polar orthorhombic (Pca21) ZrO2 with La on 3.12% of the cation sites and Cl on 1.56% of the anion sites, stress-free, one quasi-random Zr31LaO63Cl cell, single domain, axis 1 the long one and 3 along the polarization as counted from fluorite / r2SCAN (remark: not checked against measurements) / stiffness matrix element C11 325 GPa / stiffness matrix element C22 362 GPa / stiffness matrix element C33 360 GPa / stiffness matrix element C23 120 GPa / stiffness matrix element C13 91 GPa / stiffness matrix element C12 126 GPa
4H-silicon carbide [P6₃mc], vacant C site, at a cubic (k) C lattice site, total spin moment 0 μB in the +2 charge state and 1 μB in the +1 charge state / HSE06 (remark: such values missed their lab check) / lattice relaxation energy in charge state +2, starting from the relaxed structure of charge state +1 0.63 eV / Huang–Rhys factor on the q = +2 potential energy surface, starting from the q = +1 structure 14 / effective phonon energy ħΩ in charge state +2, along the +2/+1 configuration coordinate 42 meV / lattice relaxation energy in charge state +1, starting from the relaxed structure of charge state +2 0.54 eV / Huang–Rhys factor on the q = +1 potential energy surface, starting from the q = +2 structure 12 / effective phonon energy ħΩ in charge state +1, along the +2/+1 configuration coordinate 39 meV